First-principles data

r2SCAN+rVV10 predicts that NbMo2O8 (C2/m) has an exfoliation energy of 33.0 meV Å⁻² and an exfoliation energy per unit area without the van der Waals term of 17.89 meV Å⁻². r2SCAN+D4 predicts that ZrGeTe4 (Cmc21) has an exfoliation energy of 18.2 meV Å⁻² and an exfoliation energy per unit area without the van der Waals term of 6.56 meV Å⁻². r2SCAN+D4 gives 2Ha-tantalum(IV) selenide an exfoliation energy of 17.7 meV Å⁻² and an exfoliation energy per unit area without the van der Waals term of 5.2 meV Å⁻². r2SCAN+U+rVV10 gives Cu2RuO5 (I4mm) an exfoliation energy of 11.6 meV Å⁻². r2SCAN+rVV10 predicts that ZnIn2TeS3 (P2/m) has an exfoliation energy of 17.0 meV Å⁻², an IP of the freestanding monolayer of 5.874 eV, an isolated-layer net areal moment density m/A of 0 μB per nm², a calculated smallest direct bandgap minus fundamental bandgap of an isolated layer of 0.00 eV and a calculated ΔEg (free-standing 1L − bulk) of 0.12 eV. r2SCAN+D4 predicts that AsS (Pbcn) has an exfoliation energy of 23.9 meV Å⁻² and an exfoliation energy per unit area without the van der Waals term of 10.76 meV Å⁻². r2SCAN+rVV10 gives VSe2I2 (C2/m) an exfoliation energy of 14.2 meV Å⁻². r2SCAN+rVV10 predicts that Cr3TiTe8 (R-3m) has an exfoliation energy of 22.88 meV Å⁻². r2SCAN+rVV10 gives Nb3Se2 (I4/mmm) an exfoliation energy of 29.53 meV Å⁻². r2SCAN+U+rVV10 predicts that Cu2MoO4(SeO3) (P21/c) has an exfoliation energy of 48.2 meV Å⁻². r2SCAN+rVV10 predicts that 1T-titanium(IV) telluride has an exfoliation energy of 22.5 meV Å⁻² and an exfoliation energy per unit area without the van der Waals term of 5.8 meV Å⁻². r2SCAN+D4 gives SbTeSe4 (P2/m) an exfoliation energy of 18.4 meV Å⁻² and an exfoliation energy per unit area without the van der Waals term of 6.61 meV Å⁻². r2SCAN+rVV10 gives Tm3P2 (P-3m1) an exfoliation energy of 135.43 meV Å⁻². optB86b-vdW predicts that ScSe3 (P21/m) has an exfoliation energy of 23.2 meV Å⁻². r2SCAN+D4 predicts that boron nitride (Fmm2) has an exfoliation energy of 20.41 meV Å⁻². r2SCAN+rVV10 gives U(C2O4)2·2H2O (C2/c) an exfoliation energy of 28.18 meV Å⁻². r2SCAN+rVV10 predicts that trigonal iridium ditelluride has an exfoliation energy of 47.0 meV Å⁻² and an exfoliation energy per unit area without the van der Waals term of 27.47 meV Å⁻². r2SCAN+rVV10 gives 1T-nickel ditelluride (P-3m1) an exfoliation energy of 36.0 meV Å⁻² and an exfoliation energy per unit area without the van der Waals term of 16.36 meV Å⁻². r2SCAN+rVV10 gives dehydroxylated pyrophyllite (Al2Si4O11) (P-1) an exfoliation energy of 15.0 meV Å⁻². r2SCAN+rVV10 gives 3R-niobium(IV) selenide an exfoliation energy of 22.34 meV Å⁻². r2SCAN+rVV10 predicts that ScInTe3 (Cmc21) has an exfoliation energy of 16.5 meV Å⁻² and an exfoliation energy per unit area without the van der Waals term of 3.49 meV Å⁻². optB86b-vdW gives Ge2Te3 (R-3m) an exfoliation energy of 26.5 meV Å⁻². r2SCAN+rVV10 gives diindium pentatelluride(II) (C2/c) an exfoliation energy of 18.7 meV Å⁻². r2SCAN+rVV10 predicts that SiSeS (P21/c) has an exfoliation energy of 13.1 meV Å⁻². r2SCAN+rVV10 predicts that NiCrTe4 (C2/m) has an exfoliation energy of 27.7 meV Å⁻². r2SCAN+rVV10 predicts that Ti2AsTe2 (R-3m) has an exfoliation energy of 23.61 meV Å⁻². r2SCAN+rVV10 gives β-gallium monotelluride an exfoliation energy of 14.8 meV Å⁻² and an exfoliation energy per unit area without the van der Waals term of 2.72 meV Å⁻². rev-vdW-DF2 predicts that AsS2 (C2/m) has an exfoliation energy of 21.2 meV Å⁻². r2SCAN+rVV10 predicts that GdBiBr6 (C2) has an exfoliation energy of 10.4 meV Å⁻² and an exfoliation energy per unit area without the van der Waals term of 1.86 meV Å⁻². rev-vdW-DF2 predicts that ordered GaSe0.5S0.5 (P-3m1) has an exfoliation energy of 16.1 meV Å⁻². optB86b-vdW gives ZrW2O8 (P-3m1) an exfoliation energy of 32.8 meV Å⁻². r2SCAN+rVV10 gives Gd2NCl2 (P-3m1) an exfoliation energy of 15.1 meV Å⁻².